| compound | symmetry | method | remark | formation energy [eV/atom] |
|---|---|---|---|---|
| Zn2Pb3Te5 | I-4m2, No. 119 | r2SCAN+rVV10 | - | -0.3 |
| Al4NPAs2 | Amm2, No. 38 | HSE06 | - | -0.6 |
| Li2KBN2 | I4/mmm, No. 139 | r2SCAN | - | -0.9 |
| SnCu | P2_1/m, No. 11 | RPA@r2SCAN | doubtful: it includes the strain energy of another functional's geometry | 0.0 |
| Pt3Ni | Pmmm, No. 47 | BLYP | doubtful: it includes the strain energy of another functional's geometry | 0.0 |
| FePb2O2F2 | I4/mmm, No. 139 | HSE06 | - | -1.6 |
| RhScH6 | R-3m, No. 166 | LDA | - | -0.4 |
| HgZn3Te4 | R3m, No. 160 | r2SCAN | - | -0.5 |
| PtPdCu8 | P4/m, No. 83 | PBEsol | - | -0.1 |
| Sc2Ti2BiSb | I4mm | HSE06 | - | -0.6 |
| CdZn3 | Pm-3m, No. 221 | HSE06 | doubtful: it includes the strain energy of another functional's geometry | 0.1 |
| VTa2CN2 | Ama2, No. 40 | PBEsol | - | -0.9 |
| RbSbTe2 | R3m, No. 160 | PBEsol+D3(BJ) | doubtful: it includes the strain energy of another functional's geometry | -0.5 |
| CaH2CdO2Cl2 | P3m1 | LDA | doubtful: it includes the strain energy of another functional's geometry | -1.9 |
| GeMoTe3 | R-3, No. 148 | r2SCAN+rVV10 | - | -0.1 |
| KAgAcScSe4 | P2/m | optB86b-vdW | - | -1.4 |